Relaxed structures from a DFT study of the reaction C(CH3)3* → H* + CH2C(CH3)2(g) (β-hydride elimination; the group's β H atom goes to the As atom that bore the alkyl) at two atoms of one trimer (As-C(CH3)3 and bare As) on otherwise clean GaAs(111)B-2×2

They can include metastable forms and reference structures, such as a clean host or a free molecule. Learned potentials proposed many of the starting structures, and made any amorphous part.

A slab (As48C4Ga36H27, net moment 1 μB), relaxed in r2SCAN+rVV10 with the first 45 atoms held:
115
Lattice="13.834 0 0 6.917 11.9806 0 0 0 30" pbc="T T F"
H 3.171 0.087 6
H 5.406 1.204 6
H 12.173 2.704 6
H 10.088 4.08 6
H 12.323 5.197 6
H 5.256 6.697 6
H 17.005 8.073 6
H 5.406 9.191 6
H 12.173 10.691 6
As 4.611 0 6.51
As 11.528 3.994 6.51
As 4.611 7.987 6.51
H 11.528 0 7.4
H 1.153 1.997 7.4
H 8.07 1.997 7.4
H 4.611 3.994 7.4
H 8.07 5.99 7.4
H 14.987 5.99 7.4
H 11.528 7.987 7.4
H 8.07 9.984 7.4
H 14.987 9.984 7.4
Ga 4.611 0 8.97
Ga 11.528 0 8.97
Ga 1.153 1.997 8.97
Ga 8.07 1.997 8.97
Ga 4.611 3.994 8.97
Ga 11.528 3.994 8.97
Ga 8.07 5.99 8.97
Ga 14.987 5.99 8.97
Ga 4.611 7.987 8.97
Ga 11.528 7.987 8.97
Ga 8.07 9.984 8.97
Ga 14.987 9.984 8.97
As 0 0 9.785
As 6.917 0 9.785
As 3.458 1.997 9.785
As 10.375 1.997 9.785
As 6.917 3.994 9.785
As 13.834 3.994 9.785
As 3.459 5.99 9.785
As 10.376 5.99 9.785
As 6.917 7.987 9.785
As 13.834 7.987 9.785
As 10.376 9.984 9.785
As 17.293 9.984 9.785
Ga 13.772 0.007 12.203
Ga 3.492 2.019 12.218
Ga 10.41 1.989 12.232
Ga 6.881 3.994 12.207
Ga 3.51 5.964 12.228
Ga 10.407 5.995 12.23
Ga 13.787 7.991 12.193
Ga 10.419 9.971 12.217
Ga 17.339 9.997 12.217
Ga 6.898 0.004 12.265
Ga 13.814 3.992 12.27
Ga 6.894 7.987 12.269
As 2.292 0.002 12.831
As 16.138 7.981 12.831
As 9.214 3.989 12.919
As 9.234 7.994 13.046
As 16.153 11.971 13.049
As 5.76 2.006 13.107
As 12.679 1.997 13.15
As 2.313 3.992 13.081
As 5.782 5.98 13.148
As 12.689 6.004 13.105
As 5.77 9.992 13.131
As 12.69 9.979 13.118
Ga 16.138 7.97 15.186
Ga 9.209 11.974 15.187
Ga 9.18 3.922 15.309
Ga 9.402 7.991 15.528
Ga 16.301 11.963 15.544
Ga 12.588 1.842 15.646
Ga 5.671 2.129 15.585
Ga 2.49 3.99 15.583
Ga 5.675 5.836 15.644
Ga 12.589 6.145 15.572
Ga 12.587 9.824 15.594
Ga 19.502 10.142 15.615
As 1.197 1.92 16.188
As 8.052 1.952 16.191
As 11.455 4.022 16.218
As 8.132 5.953 16.198
As 15.024 6.051 16.174
As 18.353 7.986 16.194
As 15.025 9.894 16.159
As 8.107 10.046 16.172
As 11.431 11.969 16.168
As 11.512 7.983 16.73
As 4.609 3.969 16.759
As 18.406 11.972 16.758
As 1.6 1.226 18.501
As 15.405 6.742 18.492
As 17.555 7.988 18.506
As 15.404 9.229 18.481
As 8.514 10.718 18.49
As 10.664 11.961 18.488
As 10.911 4.45 18.571
As 8.779 5.743 18.555
As 8.757 3.305 18.747
H 8.588 0.787 20.29
H 6.488 2.24 20.307
H 10.155 1.485 20.726
C 8.515 2.92 20.742
H 6.593 3.94 20.788
C 9.083 1.519 20.933
C 7.008 2.945 20.961
H 10.301 3.931 21.465
H 8.846 4.943 21.475
C 9.222 3.929 21.628
H 8.93 1.204 21.971
H 6.788 2.662 21.996
H 9.045 3.665 22.678

A slab (As48Ga36H19, net moment 1 μB), relaxed in r2SCAN+rVV10 with the first 45 atoms held:
103
Lattice="13.834 0 0 6.917 11.9806 0 0 0 30" pbc="T T F"
H 3.171 0.087 6
H 5.406 1.204 6
H 12.173 2.704 6
H 10.088 4.08 6
H 12.323 5.197 6
H 5.256 6.697 6
H 17.005 8.073 6
H 5.406 9.191 6
H 12.173 10.691 6
As 4.611 0 6.51
As 11.528 3.994 6.51
As 4.611 7.987 6.51
H 11.528 0 7.4
H 1.153 1.997 7.4
H 8.07 1.997 7.4
H 4.611 3.994 7.4
H 8.07 5.99 7.4
H 14.987 5.99 7.4
H 11.528 7.987 7.4
H 8.07 9.984 7.4
H 14.987 9.984 7.4
Ga 4.611 0 8.97
Ga 11.528 0 8.97
Ga 1.153 1.997 8.97
Ga 8.07 1.997 8.97
Ga 4.611 3.994 8.97
Ga 11.528 3.994 8.97
Ga 8.07 5.99 8.97
Ga 14.987 5.99 8.97
Ga 4.611 7.987 8.97
Ga 11.528 7.987 8.97
Ga 8.07 9.984 8.97
Ga 14.987 9.984 8.97
As 0 0 9.785
As 6.917 0 9.785
As 3.458 1.997 9.785
As 10.375 1.997 9.785
As 6.917 3.994 9.785
As 13.834 3.994 9.785
As 3.459 5.99 9.785
As 10.376 5.99 9.785
As 6.917 7.987 9.785
As 13.834 7.987 9.785
As 10.376 9.984 9.785
As 17.293 9.984 9.785
Ga 13.778 0.002 12.202
Ga 3.489 2.012 12.216
Ga 10.414 1.977 12.23
Ga 6.879 3.997 12.203
Ga 3.51 5.968 12.227
Ga 10.406 6.001 12.227
Ga 13.794 7.999 12.19
Ga 10.415 9.954 12.227
Ga 17.335 10.011 12.227
Ga 13.813 3.99 12.263
Ga 6.895 7.987 12.274
Ga 13.814 11.979 12.267
As 16.142 7.987 12.834
As 9.213 11.973 12.834
As 9.22 3.984 12.887
As 9.227 0.002 13.088
As 5.758 2.005 13.095
As 12.685 1.992 13.139
As 2.311 3.992 13.065
As 5.78 5.98 13.145
As 12.696 6.01 13.08
As 9.227 7.978 13.089
As 5.77 9.993 13.137
As 12.688 9.975 13.126
Ga 16.155 7.984 15.19
Ga 9.222 11.96 15.19
Ga 9.223 3.986 15.262
Ga 12.621 6.151 15.536
Ga 9.39 0.001 15.598
Ga 12.61 1.846 15.631
Ga 5.654 2.14 15.557
Ga 2.481 3.986 15.56
Ga 5.682 5.825 15.636
Ga 9.404 7.965 15.596
Ga 12.594 9.822 15.609
Ga 19.506 10.143 15.624
As 1.209 1.912 16.178
As 8.053 2.041 16.183
As 11.49 4.03 16.186
As 15.039 6.056 16.161
As 18.368 7.982 16.201
As 15.033 9.901 16.179
As 8.114 10.041 16.191
As 11.444 11.97 16.175
As 8.118 5.904 16.26
As 4.589 3.97 16.743
As 11.54 7.957 16.741
As 11.514 0.009 16.772
As 1.607 1.242 18.499
As 8.119 2.683 18.549
As 11.043 4.586 18.491
As 8.643 5.123 18.539
As 15.409 6.725 18.486
As 17.561 7.97 18.512
As 15.411 9.211 18.498
As 8.52 10.737 18.505
As 10.672 11.978 18.496
H 6.611 2.937 18.559
